Calculated properties

At the HSE level, Y3N2 (space group P-3m1) shows a calculated Eg of 0.0 eV.